First-principles data

Within PBEsol ΔSCF on r2SCAN+rVV10 geometries, a Cl atom (bonded to Hf, and to Hf of the surface; one of 2 alike) of intact adsorbed HfCl4 on pristine ($\bar{1}$11) facet of m-HfO$_2$ (0.76 nm⁻² coverage) (remark: its lab check passed, but had no case like this; partly dissociated, with a bond stretched by over 18%) is found to have a binding energy E$_b$ of the chlorine 2p3/2 level with respect to the vacuum level of the surface without adsorbates (calibrated to one measured line) of 203.80 eV.
The reaction Y(C2H5)2* + F* → Y vacancy + YF(C2H5)2(g) at a top Y atom (originally bonded to 8 F) on YF3(010) (1.66 nm² cell) was studied in ωB97M-V//r2SCAN+rVV10 (remark: not checked against measurements), where its etch product desorption energy equals 6.22 eV.